With GGA-PBEsol, we obtain for Si-III (under 1.5 GPa) a lowest optical phonon at the zone centre (negative if imaginary) of 147.1 cm⁻¹.